First-principles data

Calculations on La5Si3O [P63/mcm, no. 193] with r2SCAN meta-GGA yield a magnetic moment of 0.00 μB/atom. With r2SCAN meta-GGA, we obtain for Rh2FeAl [I4/mmm, no. 139] a magnetic moment of 1.14 μB/atom.